Computed values

Task: estimate the DFT (r2SCAN) result for Zn₄CuMg₅ (space group P4/mmm, No. 123).
Answer: CIE L* 93, colour parameter a* 5, b* coordinate in CIELAB colour space 2 and C* (CIELAB color) 5

Q: What does DFT (r2SCAN) give for Sn₃ZnZr₅ (space group P6₃/mcm, No. 193)?
A: The CIE L* is 75, the colour parameter a* is 0.00, the b* coordinate in CIELAB colour space is 3 and the C* (CIELAB color) is 3.

Task: estimate the DFT (r2SCAN) result for Zn₂PtMg₈ (space group C2/m, No. 12).
Answer: CIE L* 91, colour parameter a* 0.00, b* coordinate in CIELAB colour space 0.00 and C* (CIELAB color) 0.00

Task: estimate the DFT (r2SCAN) result for Al₂Au₂MgCa (space group P-3m1, No. 164).
Answer: CIE L* 80, colour parameter a* 7, b* coordinate in CIELAB colour space 8 and C* (CIELAB color) 11

Q: What does r²SCAN+rVV10 give for Tl5TaSe6 (space group C2/m)?
A: The CIE L* is 67, the colour parameter a* is 0.00, the b* coordinate in CIELAB colour space is 4 and the C* (CIELAB color) is 4.

Q: What does DFT (r2SCAN) give for Ti4RhIr (space group C2/m)?
A: The CIE L* is 82, the colour parameter a* is -3, the b* coordinate in CIELAB colour space is 5 and the C* (CIELAB color) is 6.

Task: estimate the DFT (r2SCAN) result for AgCuSr₂ (space group Amm2, No. 38).
Answer: CIE L* 83, colour parameter a* 0.00, b* coordinate in CIELAB colour space 8 and C* (CIELAB color) 8

Q: What does DFT (r2SCAN) give for Zn₅RhHf₆ (space group Immm, No. 71)?
A: The CIE L* is 79, the colour parameter a* is -1, the b* coordinate in CIELAB colour space is 2 and the C* (CIELAB color) is 2.

Q: What does DFT (r2SCAN) give for Al₃CuRh₂Hf₃ (space group P-62m, No. 189)?
A: The CIE L* is 79, the colour parameter a* is 1, the b* coordinate in CIELAB colour space is 1 and the C* (CIELAB color) is 1.

Task: estimate the DFT (r2SCAN) result for GaAu₂Sc (space group P6₃/mmc, No. 194).
Answer: CIE L* 72, colour parameter a* 2, b* coordinate in CIELAB colour space -6 and C* (CIELAB color) 6

Q: What does DFT (r2SCAN) give for Sc3HfNi2 (space group Pmc21)?
A: The CIE L* is 76, the colour parameter a* is -1, the b* coordinate in CIELAB colour space is 5 and the C* (CIELAB color) is 5.

Q: What does DFT (r2SCAN) give for IrRh₂Zr (space group P4/mmm, No. 123)?
A: The CIE L* is 77, the colour parameter a* is 11, the b* coordinate in CIELAB colour space is -2 and the C* (CIELAB color) is 12.